First-principles data

formula, method, remark, "formation energy (against CH4(g), H2O(g) and H2(g)) [eV]"
CH3C(CH)OH adsorbed on the Ru(0001) surface, RPBE//rev-vdW-DF2, the same calculation in rev-vdW-DF2 missed its lab check, 3.57